We ran HSE06 on Ca2C3 (C2/m) and found that its calculated band gap is 1.76 eV. We ran r2SCAN on LiWF5 (P4/n) and found that its calculated band gap is 1.06 eV. When Ag₂TiBr₆ (#5) is calculated with HSE06, the calculated band gap is 1.93 eV. We ran HSE06 on lithium monophosphide (#33) and found that its calculated band gap is 1.86 eV. When TiTaGaC (#186) is calculated with r2SCAN, the calculated band gap is 0.00 eV. We ran r2SCAN on K₂MgF₄ (#139) and found that its calculated band gap is 7.50 eV. We ran HSE06 on ordered K₀.₄Na₀.₆CdOF (#99) and found that its calculated band gap is 1.43 eV. We ran r2SCAN+D4 on lutetium oxide bromide (#166) and found that its calculated band gap is 4.21 eV. When Ba₂CuAlS₄ (#70) is calculated with HSE06, the calculated band gap is 3.23 eV. When Ni₂(OH)₄·H₂O (#1) is calculated with r2SCAN+rVV10, the calculated band gap is 1.80 eV. When WSi₂N₄ (#194) is calculated with HSE06, the calculated band gap is 2.62 eV. When Rb₂PdI₃Br (#38) is calculated with HSE06, the calculated band gap is 1.78 eV. We ran HSE06 on LuAgF₄ (#174) and found that its calculated band gap is 4.54 eV. We ran PBE on PrFeSi₂ (#63) (remark: 4f levels left out) and found that its calculated band gap is 0.00 eV. We ran an optimally tuned hybrid with spin-orbit coupling on potassium tetrafluoroiodate(III) (#140) and found that its calculated band gap is 8.07 eV. When LiCd2AlS4 (I-42m) is calculated with HSE06, the calculated band gap is 3.40 eV.